Simulation summary

LiCo3Fe7GeO16 (R3m, No. 160) / r2SCAN+U (remark: the magnetic order is undecided) / magnetic moment: 1.14 μB/atom
Nd4Sb2O (I4/mmm, No. 139) / r2SCAN (remark: 4f moments left out) / magnetic moment: 0.00 μB/atom
Ba5CAs2 (P1, No. 1) / r2SCAN / magnetic moment: 0.00 μB/atom
Zn3HfS5 (Pnma, No. 62) / r2SCAN+rVV10 / magnetic moment: 0.00 μB/atom
Zn11Sn3Ge4Sb2Te10 (I-4m2, No. 119) / PBEsol / magnetic moment: 0.00 μB/atom
Ca3IrO5 (C2/c, No. 15) / r2SCAN (remark: the magnetic order is undecided) / magnetic moment: 0.04 μB/atom
K2O (I41/amd) / r2SCAN / magnetic moment: 0.00 μB/atom
Li2MnN2 (Ibam) / r2SCAN / magnetic moment: 0.00 μB/atom
C40 VSi2 (P6222) / r2SCAN (remark: the magnetic order is undecided) / magnetic moment: 0.06 μB/atom
Sc3B (Pnma, No. 62) / r2SCAN / magnetic moment: 0.49 μB/atom
ZnCo3Fe7GeO16 (P1, No. 1) / r2SCAN+U / magnetic moment: 0.46 μB/atom
CoHfS3 (P-3m1) / HSE06+D3 (remark: the magnetic order is undecided) / magnetic moment: 0.00 μB/atom
Cr2WSe5 (P-3, No. 147) / r2SCAN+rVV10 (remark: the magnetic order is undecided) / magnetic moment: 0.75 μB/atom
CaLaFe3O7 (P2_1, No. 4) / r2SCAN / magnetic moment: 0.00 μB/atom
MgIn2SiN4 (Pc, No. 7) / r2SCAN / magnetic moment: 0.00 μB/atom
CuCoAuSe3 (P2_1/c, No. 14) / r2SCAN+rVV10 (remark: the magnetic order is undecided) / magnetic moment: 0.00 μB/atom